Computed values

DD-RSH-CAM run on orthorhombic YF₃ in Pnma, #62, O replacing F, crystallographic site 4c, frac. coords. [0.48, 0.25, 0.91] finished: zero phonon line (hole capture at charge -1) = 7.01 eV, relaxation energy (hole capture at charge -1) = 2.25 eV, mean phonon energy (hole capture at charge -1) = 43 meV, lower bound on the Huang Rhys factor (hole capture at charge -1) = 52.5, classical barrier to nonradiative capture (hole capture at charge -1) = 2.51 eV, emission peak if radiative (hole capture at charge -1) = 4.75 eV
HSE run on ZnVO₃ in Cmcm, #63, (110) face, top layer Zn, then 3 O, from the bulk band edges finished: electron affinity = 2.40 eV
HSE run on alpha-SrCN2 in Pnma, Mn on Sr's site finished: transition level above valence band (+2/+1) = 0.01 eV, transition level below conduction band (+2/+1) = 4.83 eV, transition level above valence band (+1/0) = 0.96 eV, transition level below conduction band (+1/0) = 3.88 eV
r²SCAN run on YMgPd in P6̄2m, #189, neutral Pd vacancy, lattice site 1a (0 0 0), μ_Pd at the Pd-rich limit finished: formation energy = 2.25 eV
r2SCAN+rVV10 with HSE06 band edges run on InAlSb2 in P-4m2, Mg on In's site, in the growth that favours it most finished: formation energy with Fermi level at valence band top (charge 0) = 0.73 eV, formation energy with Fermi level at valence band top (charge -1) = 0.76 eV
r2SCAN with HSE06 band edges run on In₂Ti₂O₇ in C2/m, #12, In self-interstitial finished: transition level above valence band (+3/+1) = 3.32 eV, transition level below conduction band (+3/+1) = 1.55 eV, transition level above valence band (+1/0) = 4.17 eV, transition level below conduction band (+1/0) = 0.69 eV, transition level above valence band (0/-1) = 4.20 eV, transition level below conduction band (0/-1) = 0.66 eV
r2SCAN+rVV10 run on Ta₂PdSe₄S₂ in C2/m, #12 finished: exfoliation energy = 22.8 meV/Å², exfoliation energy = 80 meV/atom, layer states at Fermi level = 0.17 per eV per atom, layer band overlap = 0.38 eV, layer work function = 5.36 eV
r²SCAN run on m-ZrO₂, Y replacing Zr adjacent to Y replacing Zr finished: binding energy (positive if they attract) (Y_Zr(-1) + Y_Zr(-1) → Y_Zr–Y_Zr(-2)) = -0.15 eV
r2SCAN with HSE06 band edges run on MgCd₂ZnO₄ in Imma, #74, Mg antisite on the Zn site, under the most favorable growth conditions for the defect (remark: Its formation energy is below zero at every Fermi level, so either the crystal takes up this defect in bulk, or a competing phase that would limit it isn't listed) finished: formation energy with Fermi level in mid gap = -0.22 eV
HSE run on beta-Ga₂O₃ in C2/m, #12, Si replacing Ga adjacent to an O vacancy (remark: shallow levels aren't counted) finished: lowest stable charge = 1 e
PBE0 run on HfZrO4 in Pc, La on Hf's site next to La on Zr's site, an ordered alloy (remark: the host may rearrange around La_Hf–La_Zr(+2); the host may rearrange around La_Hf(+1); the host may rearrange around La_Zr(+1)) finished: binding energy (positive if they attract) (La_Hf(+1) + La_Zr(+1) → La_Hf–La_Zr(+2)) = 0.83 eV
r²SCAN run on MgCu2-type SrPt₂, (100) face, top layer half a layer of Sr, then 2 Pt finished: work function = 3.02 eV
r2SCAN+rVV10 run on BₓV₁₋ₓN (x = 0.933) in P6₃/mmc, #194, random solid solution finished: formation energy = -1.26 eV per atom
r2SCAN with HSE06 band edges run on brannerite-type MgV2O6 in C2/m, V vacancy finished: unpaired electrons (charge +3) = 0.00, unpaired electrons (charge +2) = 1, unpaired electrons (charge +1) = 0.00, unpaired electrons (charge 0) = 1, unpaired electrons (charge -1) = 2, unpaired electrons (charge -2) = 1
DD-RSH-CAM run on BaHfF₆ in Cmme, #67, F vacancy, 16o position, fractional coordinates 0.19, 0.13, 0.75 (remark: further charges may be stable) finished: transition level above valence band (+1/0) = 11.08 eV, transition level below conduction band (+1/0) = 2.18 eV, transition level above valence band (0/-1) = 11.15 eV, transition level below conduction band (0/-1) = 2.11 eV
HSE run on AgMoF6 in P-1, (1-11) surface, ending in F over 2 F, from the bulk band edges finished: ionization potential = 7.49 eV
r²SCAN run on Y₆TaO₁₂ in R3̄, #148, (0001) face, top layer 3 O, then 3 O and 3 Y finished: outer atoms move out from slab middle (O) = -0.10 Å
r²SCAN run on La₃Ni₂Ge₄ in C2/m, #12, (100) face, top layer Ge, then Ni finished: work function = 4.27 eV
r2SCAN+U run on hexagonal perovskite BaNiO₃, (202̄1) face, top layer half a layer of Ni, then O finished: surface energy = 1.44 J/m²
r²SCAN run on Ba₂Zn₂B₆O₁₃ in P1̄, #2, (001) face, top layer O, then Zn finished: surface energy = 0.44 J/m²
r2SCAN+rVV10 with HSE06 band edges run on MgMoTeO₆ in P2₁2₁2, #18, Sb replacing Te, under the most favorable growth conditions for the defect (remark: further charges may be stable) finished: formation energy with Fermi level at valence band top (charge +1) = -0.34 eV, formation energy with Fermi level at valence band top (charge -1) = 3.67 eV
r2SCAN+rVV10 run on Ca5Sb3 in P63/mcm, (0001) surface, ending in half a plane of Ca over Ca3Sb3 finished: outer atoms move out from slab middle (Ca) = -0.14 Å
r²SCAN run on Zr₆RuTe₂ in P6̄2m, #189, (101̄0) face, top layer Zr, then Te finished: surface energy = 1.19 J/m²
r2SCAN+rVV10 run on CdAlSbTe in R3m, #160, (101̄1) face, top layer Te, then Al and, on the other side, top layer Cd, then Sb finished: mean surface energy = 0.72 J/m², mean tensile surface stress averaged over directions = 0.4 N/m